DFT-HSE06 gives the Sc-Li pair (Sc$_\text{Al}$–Li$_\text{Al}$) in wurtzite aluminium nitride in P6$_{3}$mc, No. 186 (charge -1, spin 1/2, about Cs symmetry, nucleus: N with 3 Al at 1.82 to 1.85 Å and 1 Li at 1.95 Å, 3.21 Å from the atom with the most spin, mean of 2 alike) a principal ¹⁴N hyperfine value (smallest in size) of 1.55 MHz, a principal ¹⁴N hyperfine value (middle in size) of 1.56 MHz, a principal ¹⁴N hyperfine value (largest in size) of 9.96 MHz and a core-polarization part of the isotropic ¹⁴N hyperfine coupling of -2.64 MHz.